Simulation summary

HSE06 gives yttrium hexacyanocobaltate (space group P63/mmc, no. 194) a calculated minimum vertical gap between the valence and conduction bands of 6.25 eV.
r²SCAN predicts that CoBa2F6 (space group I4/mmm, no. 139) has a net magnetic moment μ of 0.00 μB/atom.
r²SCAN gives Al3Pd4Mn (space group R-3m, no. 166) a shear modulus μ of 54 GPa and a modulus of elasticity of 145 GPa.
r²SCAN gives the (1 1 0) face of SrFe2P4O14 (space group P-1, no. 2) a γ_surf of 1.00 J/m^2.
r²SCAN gives S12A7 (space group I-4, no. 82) a mean atomic volume of 15.8 Å^3/atom.
HSE06 gives anti-Ruddlesden-Popper Ca4Sb2O (space group I4/mmm, no. 139) a calculated bandgap energy of 1.57 eV.
r²SCAN predicts that Mo12GaGd7O48 (space group Cm, no. 8) (remark: the magnetic order is undecided) has a maximum local magnetic moment of 6.86 μ_B, a volume magnetization μ_0M of 0.07 T and an energetic preference for ferromagnetism over the lowest-lying alternative ordering of 0.0 meV per magnetic atom.
r²SCAN gives the (1 0 0) face of lautite (CuAsS) a hydrogen adsorption energy calculated with the r²SCAN functional of -0.02 eV.
PBEsol predicts that the (1 0 1) face of CuZrGe (space group Pnma, no. 62) has a γ_surf of 1.92 J/m^2.
r²SCAN predicts that the (010) surface of AgMg2InS4 (space group Pmn21) has a γ_surf of 0.54 J/m^2.
r2SCAN+rVV10 gives Ga2InSb3 (space group Cc, no. 9) a theoretical density of 5.65 g/cm3, a signed distance to the hull of all other phases (positive above) of 7 meV atom⁻¹ and an atomisation energy per atom of 3.05 eV/atom.
r²SCAN predicts that V5Nb3 (space group Cmmm, no. 65) has a formation energy from the elements of 0.03 eV/atom.
r²SCAN gives Zr2P3S (space group P4mm, no. 99) a shear modulus μ of 76 GPa and a modulus of elasticity of 192 GPa.
HSE06 predicts that TiMnBa2O6 (space group R-3m, no. 166) has a calculated bandgap energy of 3.06 eV.
HSE06 gives cadmium cobaltite spinel a calculated minimum vertical gap between the valence and conduction bands of 3.89 eV.
r²SCAN predicts that Ni2O5P (space group Pnma, no. 62) has a formation energy from the elements of -1.70 eV/atom.
r²SCAN gives Zn4Ag7Mg (space group P-1, no. 2) a bulk modulus B_0 of 97 GPa.
RPBE predicts that the (001) surface of β-MoGe2 (space group I4/mmm) (slab: large) has a carbon adsorption energy calculated with the RPBE functional of 2.29 eV, an oxygen adsorption energy calculated with the RPBE functional of 0.72 eV and a DFT-RPBE ΔΔE_ads(C − O) of 1.58 eV.
r2SCAN+rVV10 predicts that the (10-17) face of GdBaO3 (space group R-3c, no. 167) has a γ_surf of 0.95 J/m^2.
r²SCAN gives RuTa5 (space group C2/m, no. 12) a bulk modulus B_0 of 226 GPa.
r²SCAN predicts that CrLi4O5 (space group P-1, no. 2) has a theoretical density of 3.18 g/cm3, a signed distance to the hull of all other phases (positive above) of 46 meV atom⁻¹ and an atomisation energy per atom of 4.45 eV/atom.
the study of doping limits (r2SCAN, against HSE06's band edges) predicts that AlCd2AgO4 (space group I-42m, no. 121) has an n-type doping limit below the CBM of -0.61 eV, a p-type Fermi level limit above E_v of 1.47 eV and a lower of the two doping limits, each measured into the gap from its band edge of -0.61 eV.
r²SCAN predicts that the (11-20) face of InCdAsTe (space group R3m, no. 160) has a γ_surf of 0.37 J/m^2.
r²SCAN predicts that Ni13In9 (space group C2/m) has a formation energy from the elements of -0.13 eV/atom.